First-principles data

## HfTi7N8O4 (space group Imm2)
DFT (PBEsol) results
compression modulus: 175 GPa

## rhombohedral rubidium potassium magnesium phosphide Rb$_{2}$K$_{2}$MgP$_{2}$ (space group R$\bar{3}$m)
DFT (PBEsol) results
compression modulus: 15 GPa

## monoclinic yttrium cadmium silicide Y$_{2}$Cd$_{3}$Si$_{2}$ (space group C2/m), on the lattice of Y2Al3Si2
DFT (PBEsol) results
compression modulus: 127 GPa

## tetragonal barium gallium silver oxide Ba$_{2}$GaAgO$_{4}$ (space group P4/mmm)
DFT (r2SCAN) results
compression modulus: 97 GPa

## hexagonal nickel chromium antimonide NiCrSb$_{2}$ (space group P6$_{3}$/mmc), on the lattice of NiWSb2
DFT (PBEsol) results
compression modulus: 69 GPa

## hexagonal AsBiLi$_{6}$ (space group P$\bar{6}$m2)
WC results
compression modulus: 29 GPa

## orthorhombic Nb-V-Ni compound Nb$_{6}$V$_{5}$Ni (space group Immm)
SevenNet-0 (machine-learned potential) results
compression modulus: 192 GPa

## tetragonal Mn-Ni-Pt compound MnNiPt$_{6}$ (space group I4/mmm)
MACE-MPA-0 (machine-learned potential) results
compression modulus: 243 GPa

## RbKTe5 (space group Cm)
MACE-MPA-0 (machine-learned potential) results
compression modulus: 13 GPa

## orthorhombic rubidium zirconium titanium antimonide Rb$_{4}$ZrTiSb$_{4}$ (space group I222)
hybrid DFT (HSE06) results
compression modulus: 17 GPa

## rhombohedral yttrium scandium oxide Y$_{3}$ScO$_{6}$ (space group R$\bar{3}$)
DFT (r2SCAN) results
compression modulus: 157 GPa

## ZrRuSb (space group P31m)
PET-OMat-S (machine-learned potential) results
compression modulus: 136 GPa

## cubic Al-Ga compound Al$_{3}$Ga (space group Pm$\bar{3}$m)
DFT (r2SCAN) results
compression modulus: 83 GPa

## Zr2CoPtCu2In2 (space group P-4m2), on the lattice of Zr2CoPtCu2Al2
MACE-MPA-0 (machine-learned potential) results
compression modulus: 236 GPa

## PtCoAl (space group C2/m)
MACE-MPA-0 (machine-learned potential) results
compression modulus: 192 GPa

## tetragonal Ti-Co-Rh compound Ti$_{4}$CoRh (space group P4/mmm)
DFT (r2SCAN) results
compression modulus: 167 GPa

## SrCo2Ga5 (space group Immm)
DFT (r2SCAN) results
compression modulus: 63 GPa

## monoclinic silver aluminum gallium oxide Ag$_{2}$AlGaO$_{4}$ (space group C2/m)
MACE-MPA-0 (machine-learned potential) results
compression modulus: 148 GPa

## orthorhombic lanthanum lutetium silicide LaLuSi$_{2}$ (space group Amm2)
PET-OMat-S (machine-learned potential) results
compression modulus: 79 GPa

## CsRbLi2SnO4 (space group P-1)
MACE-MPA-0+D3(BJ) (machine-learned potential) results
compression modulus: 38 GPa

## orthorhombic Nb-Pb compound Nb$_{5}$Pb (space group Cmmm)
DFT (PBEsol) results
compression modulus: 169 GPa

## tetragonal lithium silver tantalum selenide LiAg$_{2}$TaSe$_{4}$ (space group P$\bar{4}$2m)
DFT (r2SCAN) results
compression modulus: 16 GPa

## orthorhombic Co-Ni compound Co$_{2}$Ni$_{3}$ (space group Immm)
PET-OMat-S (machine-learned potential) results
compression modulus: 191 GPa

## tetragonal La-Ir-Sn compound LaIr$_{2}$Sn$_{2}$ (space group I4/mmm), on the lattice of LaIr2Ga2
hybrid DFT (HSE06) results
compression modulus: 254 GPa